[GGA-PBEsol] Ga2V3TaC2 [P3m1, #156], Fe on the vanadium site (Fe_V) (site 1 of 3), 16.7% Fe substitution: electronic density of states near the Fermi level (within about 0.4 eV) = 0.561 states/eV per atom, spin polarization near EF = -9.37 %, largest single-site spin moment (m_max) = 1.240 Bohr magnetons
[BEEF-vdW] Mo5W6Nb [Immm, #71], neutral H interstitial (H_i), 24-atom supercell: electronic density of states near the Fermi level (within about 0.4 eV) = 0.496 states/eV per atom
[HISS] TaV5Rh2 [P-4m2], neutral Ta-on-Rh antisite, 32-atom cell: electronic density of states near the Fermi level (within about 0.4 eV) = 0.526 states/eV per atom
[LDA] Ga3Ni12V [P4/mmm, #123], Zn on the Ni site (Zn_Ni) (site 2 of 5), 8.33% Zn substitution: electronic density of states near the Fermi level (within about 0.4 eV) = 0.624 states/eV per atom, net spin magnetisation per cell = 0.000 Bohr magnetons, largest single-site spin moment (m_max) = 0.000 Bohr magnetons
[LDA] CuTiSb [I4/mmm, #139], neutral Ti vacancy (VTi), 30-atom supercell: electronic density of states near the Fermi level (within about 0.4 eV) = 0.557 states/eV per atom
[GGA-PBEsol] C15 TiCo2 [Fd-3m], Sc substituting for Co, 1 in 16: electronic density of states near the Fermi level (within about 0.4 eV) = 1.401 states/eV per atom
[SG4] Ba2MgAu4Ge3 [C222]: electronic density of states near the Fermi level (within about 0.4 eV) = 0.449 states/eV per atom
[HSE] ZnPd6Cr [Pmmm, #47], Hg on the Zn site (HgZn), on 1 of 4 sublattice sites: electronic density of states near the Fermi level (within about 0.4 eV) = 0.528 states/eV per atom, spin polarization near EF = -26.46 %, net spin magnetisation per cell = 2.969 Bohr magnetons, largest single-site spin moment (m_max) = 3.558 Bohr magnetons
[vdW-DF2] Cu2AgSrSb2 [P-3m1, #164]: electronic density of states near the Fermi level (within about 0.4 eV) = 0.398 states/eV per atom
[rev-vdW-DF2] Sb3AsP12 [R3m, #160]: electronic density of states near the Fermi level (within about 0.4 eV) = 0.217 states/eV per atom, AsP3–SbP3 mixing energy (R3m endmembers as reference) = 3.466 meV/atom
[r2SCAN+rVV10] CsCl-type InRh: electronic density of states near the Fermi level (within about 0.4 eV) = 0.477 states/eV per atom
[r²SCAN] Zr5Si2As [Fmmm, #69], Nb on the Zr site (NbZr) (4-fold site), on 1 of 20 sublattice sites: electronic density of states near the Fermi level (within about 0.4 eV) = 0.740 states/eV per atom
[HSE] MoW3Ge2Si6 [C2/m, #12], Al on the Ge site (AlGe), 25% Al substitution: electronic density of states near the Fermi level (within about 0.4 eV) = 0.154 states/eV per atom
[r2SCAN+SOC] Al3Ga2 [R-3m, #166], Pb on the Al site (PbAl) (next to 6 Al and 6 Ga), on 1 of 21 sublattice sites: electronic density of states near the Fermi level (within about 0.4 eV) = 0.353 states/eV per atom
[r2SCAN+rVV10] Co6Zr2B [Fm-3m, #225], neutral B vacancy (VB), 36-atom supercell: electronic density of states near the Fermi level (within about 0.4 eV) = 0.577 states/eV per atom, spin polarization near EF = -73.78 %, net spin magnetisation per cell = 13.88 Bohr magnetons, largest single-site spin moment (m_max) = 1.014 Bohr magnetons
[GGA-PBEsol] Ga6NAs4Sb [Cm, #8], neutral As vacancy (VAs) (site 2 of 4), 36-atom supercell: electronic density of states near the Fermi level (within about 0.4 eV) = 0.139 states/eV per atom
[r2SCAN+rVV10] NiP2 [Pnnm]: electronic density of states near the Fermi level (within about 0.4 eV) = 0.217 states/eV per atom
[mBEEF] Ta2N [P-31m, #162], Ga on the Ta site (GaTa), 5.56% Ga substitution: electronic density of states near the Fermi level (within about 0.4 eV) = 0.336 states/eV per atom
[LDA (VWN)] Li3MgO [R-3m]: electronic density of states near the Fermi level (within about 0.4 eV) = 0.410 states/eV per atom
[LDA] Al4Pd3Y2Mg [P-4m2, #115], neutral Y on the Mg site (YMg), 40-atom supercell: electronic density of states near the Fermi level (within about 0.4 eV) = 0.593 states/eV per atom
[GGA-PBEsol] Al4InZn3Sr2 [P-4m2, #115], neutral Al vacancy (VAl) (site 1 of 3), 30-atom supercell: electronic density of states near the Fermi level (within about 0.4 eV) = 0.385 states/eV per atom
[HSE] Al4Au8Y [P-1, #2], neutral Y on the Au site (YAu) (next to 4 Al, 5 Au and 1 Y), 26-atom supercell: electronic density of states near the Fermi level (within about 0.4 eV) = 0.266 states/eV per atom
[rVV10] Hf2ZrTiSe8 [P1], neutral Se vacancy (site 6 of 8), 24-atom cell (remark: doubtful: it relaxed to a cell whose proportions differ from the given one's by over 8%): electronic density of states near the Fermi level (within about 0.4 eV) = 0.446 states/eV per atom
[r²SCAN] Ni3Sn [P63/mmc], Zn substituting for Sn, 1 in 6 (remark: doubtful: the average over energy may be far from the value at the Fermi level itself, and can even change the other way): electronic density of states near the Fermi level (within about 0.4 eV) = 0.952 states/eV per atom